r2SCAN run on Sr2EuTaO6 (R-3) finished: E above hull = 11 meV per atom, cohesive energy = 6.33 eV/atom, density = 6.91 g/cm^3, heat of formation with spin-orbit effects included = -3.256 eV/atom
r2SCAN run on trigonal K3DyV2O8 (P-3m1) finished: closest V–O contact distance = 1.64 angstrom, closest Dy–O contact distance = 2.24 angstrom, closest K–O contact distance = 2.55 angstrom
r2SCAN run on monoclinic Ti3NbC (C2/m) finished: volume = 14.9 Å³ per atom
r2SCAN run on triclinic MgAl2(PO4)2(OH)2·8H2O (P-1) finished: shear modulus = 37.5 GPa, Young's modulus (Y) = 93.9 GPa, Poisson's ratio = 0.25, density = 2.25 g/cm^3, bulk modulus under hydrostatic loading = 61.3 GPa, elastic anisotropy (universal index) = 0.62 [experimental value: density = 2.23 g/cm³ (gordonite)]